Calculated properties

compound	space group	case	theory	remark	result	expt.
trigonal BaBi₂O₆	P-31m, #162	(11-20) surface plane, 11.2 Å slab	HSE06	-	surface energy γ 0.86 J/m²	-
tetragonal FeRh₄ZnIn₂	P4/mmm, #123	neutral In vacancy defect (v_{In}) (site 1 of 2), supercell of 32 atoms	PBEsol	-	density of states N(E) averaged over approximately EF ± 0.4 eV 0.509 states/eV per atom; spin polarization near the Fermi level -4.73 %; net spin magnetisation per cell 17.71 μ_B; maximum spin magnetic moment on a single atom 3.308 μ_B	-
trigonal ordered PtS₀.₂Se₁.₈	P3m1, #156	neutral Se self-interstitial (Seᵢ), supercell of 45 atoms	optB88-vdW	doubtful	density of states N(E) averaged over approximately EF ± 0.4 eV 0.232 states/eV per atom	-
hexagonal MnFe	P-6m2, #187	-	r²SCAN	-	density of states N(E) averaged over approximately EF ± 0.2 eV 1.111 states/eV per atom; avg. Fermi velocity vF 3.547 10⁵ m/s	-
hexagonal Ca₂Pd₆Ge₃	P-62m, #189	(10-10) surface plane, 18.9 Å slab	r²SCAN	-	average nearest-neighbor distance ⟨dNN⟩ 2.544 angstrom; geometric slab thickness excluding atomic radii 17.72 angstrom; minimum distance between any two atoms 2.422 angstrom	-
monoclinic Ba₃AuAg₃	C2/m, #12	(100) surface plane, 11.2 Å slab	HSE06	doubtful: it includes the strain energy of another functional's geometry	surface energy γ 0.43 J/m²	-
monoclinic AgP₃O₈	C2/m, #12	(110) surface plane, 4.1 Å slab	PBEsol	-	ionization energy 6.94 eV	-
Mo2Ru3Co3	P-6m2	Cr substituting for Mo (site 2 of 2), 1 in 6	PBEsol	-	density of states N(E) averaged over approximately EF ± 0.4 eV 0.976 states/eV per atom	-
orthorhombic TiMoSi	Pnma, #62	-	PBEsol	without LO-TO splitting	ω_max(Γ) 464 cm^-1	-
tetragonal TaCu₂Al	P4mm, #99	(110) surface plane, 6.0 Å slab	HISS	-	density of states N(E) averaged over approximately EF ± 0.2 eV 0.374 states/eV per atom	-
orthorhombic Pd₅Zn₂Si	Pbam, #55	(100) surface plane, 8.1 Å slab	r²SCAN	-	surface energy γ 1.47 J/m²	-
orthorhombic LaCuO₃	Pbcm, #57	(100) surface plane, 8.0 Å slab	SevenNet-l3i5 (machine-learned potential)	-	surface energy γ 0.70 J/m²	-
hexagonal KPuCO₅	P6₃/mmc, #194	neutral O vacancy defect (v_{O}) (1-fold site), supercell of 48 atoms	HSE06	-	theoretical HOMO-LUMO energy gap ΔEHL 1.691 eV; net spin magnetisation per cell 20 μ_B; maximum spin magnetic moment on a single atom 4.891 μ_B	-
tetragonal ordered CdS₀.₂Se₀.₈	I-4, #82	(100) surface plane, 14.3 Å slab	PBEsol	-	electron affinity 4.92 eV	-
rhombohedral TiCrC	R3m, #160	-	BLYP	-	density of states N(E) averaged over approximately EF ± 0.4 eV 0.881 states/eV per atom	-
tetragonal CrPt₅	P4/mmm, #123	(101) surface plane, 10.6 Å slab	r²SCAN	-	surface energy γ 1.95 J/m²	-
tetragonal Li₂O	P4₂/mnm, #136	(001) surface plane, 18.4 Å slab	HSE06	-	theoretical VBM–CBM gap 4.49 eV	bulk Li2O (Fm-3m): band gap = 8.0 eV (single crystal)
monoclinic TiTeSe₂	Pm, #6	-	r²SCAN+D3(BJ)	-	avg. distance from Se to its 4 NNs 2.715 angstrom; avg. distance from Te to its 4 NNs 2.822 angstrom	-
Ba3In2Ge4	C2/m	(001) surface, 17.4 Å film	HSE06	doubtful: it includes the strain energy of another functional's geometry	surface energy γ 0.52 J/m²	-
FeCo₅	-	film, in (010) orientation,, approx. thickness 10 Å, Pt instead of the outermost Co	vdW-DF2	-	density of states N(E) averaged over approximately EF ± 0.2 eV 1.016 states/eV per atom; spin polarization near the Fermi level -54.20 %; maximum spin magnetic moment on a single atom 2.796 μ_B	-
monoclinic MgSn₄ZnO₆	Cm, #8	2D sheet, 1L nanosheet	rVV10	-	formation energy from the elements -1.45 eV atom⁻¹	-
tetragonal BaMgAu₂Ga	I-4m2, #119	(100) surface plane, 6.6 Å slab	vdW-DF-C09	-	theoretical VBM–CBM gap 0.00 eV	-
Au2CuZn4	R-3m	(0001) surface, 13.6 Å film	OFR2	-	electron work function 4.09 eV	-
monoclinic CaMg₂Zn₉	C2/m, #12	-	BEEF-vdW	-	density of states N(E) averaged over approximately EF ± 0.4 eV 0.295 states/eV per atom	-